otherwise hydrogen-terminated Si(111) surface, band of the symmetric Ge-H stretch of GeH3 bonded to Si (one mode per cell) at the reacting site after the step GeH4(g) → GeH3* + H* (at two neighbouring top atoms (bare Si and bare Si)), computational cell 1.2 nm² in area | r2SCAN+rVV10 (remark: the product may have lower forms) | harmonic vibrational wavenumber ν̃: 2121 cm⁻¹ | Morse-estimated fundamental ν01: 2044 cm⁻¹ | harmonic wavenumber after deuteration (H → D): 1504 cm⁻¹
amorphous SiO2 surface carrying 4.1 × 10¹⁴ OH/cm², band of the bend of OH bonded to Si (mixed with the motion of the slab's own bonds; the lower in wavenumber of 2 such; one mode per cell) at the reacting site before the step O-H* + O-MoCl4* → (O)2MoCl3* + HCl (earlier: MoCl5 binds at O-H and loses Cl as HCl), computational cell 1.5 nm² in area | rev-vdW-DF2 (remark: such values missed their lab check in r2SCAN+rVV10; one small patch, and a learned potential made the glass; less sure, as it couples to atoms that were held) | harmonic vibrational wavenumber ν̃: 800 cm⁻¹